Relaxed structures from a DFT study of an ordered monolayer of the phosphonic acid C11H25O3P (R-PO(OH)2 → RPO3H* + H*, R = undecyl, H* on a surface anion) on bare rutile SnO2(110)

They can include metastable forms, forms that only their symmetry keeps from distorting, and reference structures, such as a clean host or a free molecule. Many lattices were held, and may come from another functional. Learned potentials proposed many of the starting structures, and made any amorphous part.

A slab (11 C, 25 H, 35 O, 1 P and 16 Sn atoms), relaxed in rev-vdW-DF2 with the first 24 atoms held:
88
Lattice="5.2423 3.6658 0 -3.8451 5.4987 0 0 0 48" pbc="T T F"
O 0.697 4.582 1
O 3.318 6.415 1
Sn -0.614 3.666 2.164
Sn 2.007 5.498 2.164
O 0.594 1.937 2.285
O 3.216 3.77 2.285
O -1.823 5.394 2.286
O 0.799 7.226 2.286
Sn 2.619 1.833 2.57
Sn 5.24 3.666 2.57
O 0.697 4.582 3.616
O 3.318 6.415 3.616
O 2.619 1.833 4.556
O 5.24 3.666 4.556
Sn 0.696 4.582 5.634
Sn 3.317 6.415 5.634
O 0.139 2.589 5.745
O 2.76 4.421 5.745
O -1.367 4.743 5.744
O 1.254 6.576 5.744
Sn 1.308 0.917 5.898
Sn 3.93 2.749 5.898
O 2.619 1.833 7.166
O 5.24 3.666 7.166
O 0.707 4.591 7.781
O 3.306 6.408 7.781
Sn -0.615 3.667 9.088
Sn 2.006 5.5 9.14
Sn 0.004 0.004 9.243
Sn 2.612 1.831 9.242
O 0.561 1.983 9.161
O 3.187 3.813 9.218
O -1.791 5.351 9.162
O 0.826 7.187 9.218
O -1.904 2.771 10.462
O 0.671 4.567 10.462
O 2.572 1.801 11.299
O -3.798 5.525 11.303
O 2.77 4.417 12.399
O 1.249 6.578 12.444
Sn 3.923 2.753 12.525
Sn 0.716 4.566 12.555
Sn 3.322 6.399 12.555
O 0.142 2.579 12.665
O -1.347 4.719 12.682
Sn -2.522 6.396 12.691
O 2.636 1.903 13.955
O 5.162 3.673 13.959
O 0.979 4.714 14.605
O 3.081 6.251 14.612
H -0.572 7.073 14.698
H 1.413 8.478 14.7
P 1.732 5.886 15.325
O 0.823 7.121 15.455
H 3.333 3.636 16.241
H -0.253 1.828 16.498
H -3.177 5.061 17.046
C 2.122 5.298 16.976
C 3.275 4.296 17.121
H 1.169 4.864 17.326
C -0.608 1.285 17.395
H 2.302 6.199 17.589
H -1.574 6.892 17.623
C -3.417 5.762 17.867
H 3.039 3.634 17.973
H -0.739 2.046 18.19
H -0.904 4.592 18.279
C -2.129 6.366 18.425
H 1.363 8.808 18.661
C -1.229 5.307 19.062
H 0.549 6.538 19.082
H 1.462 1.633 19.183
H 1.143 4.065 19.458
H -1.823 4.712 19.784
C 0.001 5.871 19.774
H 2.757 5.932 20.045
H 3.38 3.511 20.316
C 0.943 4.778 20.282
H -0.321 6.509 20.619
C 2.279 5.295 20.815
H -0.159 1.632 20.898
H 0.433 4.188 21.068
C 3.243 4.169 21.194
C -0.636 1.004 21.669
H 2.107 5.952 21.69
H 0.048 0.169 21.892
H 2.78 3.537 21.975
H -0.731 1.614 22.582

A slab (11 C, 25 H, 35 O, 1 P and 16 Sn atoms), relaxed in rev-vdW-DF2 with the first 24 atoms held:
88
Lattice="5.2423 3.6658 0 -3.8451 5.4987 0 0 0 48" pbc="T T F"
O 0.697 4.582 1
O 3.318 6.415 1
Sn -0.614 3.666 2.164
Sn 2.007 5.498 2.164
O 0.594 1.937 2.285
O 3.216 3.77 2.285
O -1.823 5.394 2.286
O 0.799 7.226 2.286
Sn 2.619 1.833 2.57
Sn 5.24 3.666 2.57
O 0.697 4.582 3.616
O 3.318 6.415 3.616
O 2.619 1.833 4.556
O 5.24 3.666 4.556
Sn 0.696 4.582 5.634
Sn 3.317 6.415 5.634
O 0.139 2.589 5.745
O 2.76 4.421 5.745
O -1.367 4.743 5.744
O 1.254 6.576 5.744
Sn 1.308 0.917 5.898
Sn 3.93 2.749 5.898
O 2.619 1.833 7.166
O 5.24 3.666 7.166
O -1.914 2.759 7.78
O 0.685 4.573 7.781
Sn -0.615 3.666 9.14
Sn 2.007 5.499 9.087
Sn 2.626 1.836 9.241
O 0.567 1.979 9.216
Sn 5.233 3.663 9.243
O 3.183 3.815 9.161
O -1.795 5.353 9.22
O 0.832 7.183 9.165
O 0.724 4.596 10.461
O 3.295 6.395 10.462
O 2.664 1.869 11.299
O 5.188 3.643 11.303
O 0.144 2.588 12.447
O -1.378 4.749 12.399
Sn -2.531 6.412 12.524
Sn -1.93 2.767 12.554
Sn 0.676 4.6 12.554
Sn 3.915 2.769 12.69
O 2.739 4.446 12.681
O 1.251 6.586 12.66
O -3.768 5.489 13.959
O -1.241 7.259 13.955
O -1.689 2.917 14.611
O 0.411 4.452 14.603
H -0.02 0.684 14.7
H 1.968 2.091 14.696
P -0.34 3.28 15.324
O 0.569 2.045 15.456
H -1.932 5.555 16.304
H 1.647 7.36 16.426
C -0.723 3.865 16.978
H 4.579 4.093 17.135
C -1.888 4.848 17.149
H 0.228 4.31 17.322
C 1.995 7.838 17.361
H 2.948 2.248 17.523
H -0.885 2.959 17.587
C 0.955 8.823 17.9
H -1.673 5.463 18.041
H 2.12 7.021 18.1
C 3.501 2.679 18.379
H 2.298 4.475 18.431
H 0.008 0.206 18.751
H 0.824 2.449 18.965
C 2.602 3.666 19.126
H -0.103 7.33 19.05
H 0.216 4.864 19.59
C 1.352 3.034 19.74
H -1.402 2.936 19.937
H 3.189 4.161 19.924
C 0.397 4.068 20.339
H -2.05 5.319 20.428
H 1.651 2.306 20.518
C -0.952 3.498 20.778
H 1.487 7.137 20.756
C -1.938 4.573 21.238
H 0.885 4.572 21.194
H -0.802 2.757 21.588
C 1.931 7.681 21.606
H 1.23 8.481 21.894
H -1.509 5.121 22.097
H 2 6.975 22.45
